Computed values

[r²SCAN molecular dynamics] bare Pt(111) slab, one impact of a neutral 6.8 eV Xe atom, incident at 30° from the normal, on a line that passes 0.61 Å from Pt at the top and 0.42 Å from Pt 2.3 Å below the top, slab at 0 K, depths below the host's highest atom, negative above it (remark: one trajectory, not a mean): gain in potential energy (at 1.3 fs) = -0.06 eV, gain in potential energy (at 24 fs) = -0.11 eV, gain in potential energy (at 44.4 fs) = -0.09 eV, gain in potential energy (at 65 fs) = 0.24 eV, gain in potential energy (at 86.6 fs) = 1.45 eV, gain in potential energy (at 113.2 fs) = 4.39 eV